RbNS3 [R3m] | r2SCAN | formation energy -0.07 eV per atom
inverse perovskite Sr3SnO, +2.4% (001) biaxial strain, out-of-plane dimension fixed | r²SCAN+SOC | energy relative to the unstrained cell 10.96 meV/atom | mean in-plane stress, positive in tension 2.535 GPa
BaSrCa2O2Te2 [P3m1], +3.6% biaxial strain in the (0001) plane | PBEsol (remark: without LO-TO splitting) | highest zone-center phonon frequency 548 cm⁻¹
chalcopyrite cadmium germanium diphosphide, biaxial ε∥ = +1%, (001) plane | HSE06 | lattice constant a 5.820 Å | lattice constant c 10.72 Å | density 4.520 g/cm³ | mean distance to the nearest neighbour 2.401 Å | shortest distance from Cd to its first shell of neighbours 2.580 Å | longest distance from Cd to its first shell of neighbours 2.580 Å [experiment: unstrained CdGeP2 (chalcopyrite, I-42d): a = 5.741, c = 10.775 Å (298 K), density 4.48 g/cm³]
Sr5MgS6 [C2/m] | GLLB-SC | calculated band gap 5.01 eV
La3Zn3Si2Ge [R32] | LDA | formation energy -0.67 eV per atom
MgCd5S2Te4 [P3m1] | r2SCAN | formation energy -0.71 eV per atom
L12 Fe3Ga [Pm-3m] | r2SCAN | lowest optical phonon at the zone centre (negative if imaginary) 201.7 cm⁻¹
SrIrSi [P4/nmm] | MACE-MPA-0 (machine-learned potential) (remark: doubtful: it relaxed to a cell whose proportions differ from the given one's by over 8%) | lowest optical phonon at the zone centre (negative if imaginary) 90.71 cm⁻¹
Pt7Au [Fm-3m] | PBEsol (remark: without LO-TO splitting) | highest zone-center phonon frequency 200 cm⁻¹
KAuS2 [P4/mbm] | TASK | hole mass (harmonic mean over directions) 2.116 m_e
V5Zn [Cmmm] | r2SCAN (remark: without LO-TO splitting) | highest zone-center phonon frequency 308 cm⁻¹
B6Sb5P [P31m] | HSE06 | calculated band gap 1.34 eV
rock-salt zinc monoselenide, biaxial ε∥ = +3%, (001) plane | PBEsol | calculated band gap 0.00 eV [experiment: unstrained ZnSe (cubic, F-43m): band gap 2.67 eV (300 K)]
Sc3AlC [P63/mmc] | LDA | volume 17.5 Å³ per atom
Cd3HgZn2Te6 [P3m1], under an applied pressure of 0.5 GPa | PET-OMat-S (machine-learned potential) | lowest optical phonon at the zone centre (negative if imaginary) 17.15 cm⁻¹